Calculated properties

BaTiGa4 [P6/mmm]
functional: PET-OMat-S (machine-learned potential)
formation energy from the elements: -0.3 eV atom⁻¹

HfGeSi2O8 [Pm]
functional: DFT-PBE
formation energy from the elements: -2.5 eV atom⁻¹

ZrGeO4 [P4/nbm]
functional: SevenNet-0 (machine-learned potential)
formation energy from the elements: -2.5 eV atom⁻¹

NaLaHf2O6 [I-42m]
functional: rev-vdW-DF2
remark: doubtful: it includes the strain energy of another functional's geometry
formation energy from the elements: -3.5 eV atom⁻¹

Ba3Pb3Ta4S16 [C2/m]
functional: DFT-PBE
remark: doubtful: it includes the strain energy of another functional's geometry
formation energy from the elements: -1.1 eV atom⁻¹

V3Al [Pm-3n], spins ferromagnetic
functional: DFT-PBE
formation energy from the elements: -0.1 eV atom⁻¹

Mg2Cd4Se3Te3 [P3m1]
functional: optB88-vdW
remark: doubtful: it includes the strain energy of another functional's geometry
formation energy from the elements: -0.7 eV atom⁻¹

LiMnS2 [C2/m]
functional: DFT (LDA)
remark: not the ground state; doubtful: it includes the strain energy of another functional's geometry
formation energy from the elements: -1.0 eV atom⁻¹

Ru2PS2Br [P21]
functional: DFT-PBE
remark: doubtful: it includes the strain energy of another functional's geometry
formation energy from the elements: -0.3 eV atom⁻¹

Al4C2Ge [R3m]
functional: optB86b-vdW
remark: doubtful: it includes the strain energy of another functional's geometry
formation energy from the elements: 0.1 eV atom⁻¹

wurtzite mercuric selenide [P63mc]
functional: r2SCAN+D4
remark: doubtful: it includes the strain energy of another functional's geometry
formation energy from the elements: -0.2 eV atom⁻¹
experiment: HgSe (F-43m): formation enthalpy = -59.5 kJ/mol, or -0.308 eV/atom (298 K)

PrMnGeO5 [P-1]
functional: PBE+U
formation energy from the elements: -2.7 eV atom⁻¹

monoclinic potassium hexachlorostannate(IV)
functional: PET-OMat-S (machine-learned potential)
formation energy from the elements: -1.7 eV atom⁻¹
experiment: K2SnCl6 (Fm-3m): formation enthalpy = -1477 kJ/mol, or -1.7009 eV/atom (298 K)

TaTiSe4 [P-3m1]
functional: PET-OMat-S (machine-learned potential)
remark: doubtful: it includes the strain energy of another functional's geometry
formation energy from the elements: -0.9 eV atom⁻¹

Sc2YAlO6 [R3]
functional: DFT (LDA)
remark: doubtful: it includes the strain energy of another functional's geometry
formation energy from the elements: -3.7 eV atom⁻¹

ZnSnSe2 [P4mm]
functional: MACE-MPA-0 (machine-learned potential)
remark: doubtful: it includes the strain energy of another functional's geometry
formation energy from the elements: -0.3 eV atom⁻¹

Ge5Sn7 [Pmm2]
functional: rVV10
remark: doubtful: it includes the strain energy of another functional's geometry
formation energy from the elements: 0.1 eV atom⁻¹

Si2CGe [R3m]
functional: PET-OMat-S (machine-learned potential)
formation energy from the elements: 0.4 eV atom⁻¹

titanium orthosilicate [I41md]
functional: SevenNet-0+D3(BJ) (machine-learned potential)
formation energy from the elements: -2.9 eV atom⁻¹

CsRbBr2 [R-3m]
functional: DFT-PBE
formation energy from the elements: -1.9 eV atom⁻¹

Sr2CaF6 [Immm]
functional: SevenNet-l3i5 (machine-learned potential)
formation energy from the elements: -4.0 eV atom⁻¹

In4GaP2As3 [R3m]
functional: DFT-PBEsol
formation energy from the elements: -0.2 eV atom⁻¹

CaHfAsBr [Pmm2]
functional: DFT (r2SCAN)
remark: doubtful: it includes the strain energy of another functional's geometry
formation energy from the elements: -0.9 eV atom⁻¹

ordered Cd0.5Hg0.5Se [P-4m2]
functional: MS2
formation energy from the elements: -0.4 eV atom⁻¹

ordered TiSe0.5S0.5 [P-6m2]
functional: PET-OMat-S (machine-learned potential)
formation energy from the elements: -1.3 eV atom⁻¹

TaW4 [C2/m]
functional: DFT-PBEsol
formation energy from the elements: -0.1 eV atom⁻¹

HfZrSi2O8 [C222]
functional: SCAN
remark: doubtful: it includes the strain energy of another functional's geometry
formation energy from the elements: -3.2 eV atom⁻¹

Cd3SSeTe [P3m1]
functional: PET-OMAD-S (machine-learned potential)
formation energy from the elements: -0.5 eV atom⁻¹

RhCu5Al2 [R-3m]
functional: DFT-PBE
formation energy from the elements: -0.3 eV atom⁻¹

LaNi2Si3 [P6/mmm]
functional: DFT-PBEsol
formation energy from the elements: -0.7 eV atom⁻¹

cubic niobium mononitride
functional: DFT-PBE
formation energy from the elements: -1.0 eV atom⁻¹
experiment: NbN (phase not stated): formation enthalpy = -56.2 kcal/mol (298 K)

HfVNb2Si8 [Imm2]
functional: DFT-PBEsol
formation energy from the elements: -0.5 eV atom⁻¹